| Formula | Space group | System | Functional | Remark | Result |
|---|---|---|---|---|---|
| Mg2Y3Al | P-3m1 | - | LDA | doubtful: it includes the strain energy of another functional's geometry | formation energy -0.22 eV per atom |
| ZrSnGe2O8 | Cmmm | 1 + 1 superlattice | mBJ | - | hole mass (harmonic mean over directions) 1.849 m_e |